Simulation summary

[r²SCAN] Ta4CoSi (P4/mcc, tetragonal): net magnetization = 0.0 μB per atom
[r²SCAN] HgZn(SeCN)4 (I-4, tetragonal): net magnetization = 0.0 μB per atom
[r²SCAN] BaMnGe (Amm2) (remark: the magnetic order is undecided): net magnetization = 0.5 μB per atom
[GGA-PBE] LaPdPb (P-62m, hexagonal): net magnetization = 0.0 μB per atom
[HSE] La2HfWO8 (C2, monoclinic): net magnetization = 0.0 μB per atom
[r²SCAN] Sc4NiSb4 (Immm): net magnetization = 0.0 μB per atom
[r²SCAN] Ba2NbN3 (C2/c, monoclinic): net magnetization = 0.0 μB per atom
[r²SCAN] RbReN2 (Cmce, orthorhombic): net magnetization = 0.0 μB per atom
[r²SCAN+U+rVV10] MnTiBr5 (P2/c, monoclinic) (remark: the magnetic order is undecided): net magnetization = 0.0 μB per atom
[r²SCAN+U] Y4CuFe3O12 (P-1): net magnetization = 0.1 μB per atom
[r²SCAN+rVV10] NiFeOF3 (C2/m, monoclinic): net magnetization = 0.5 μB per atom
[r²SCAN] YPt2Al (Fm-3m, cubic): net magnetization = 0.0 μB per atom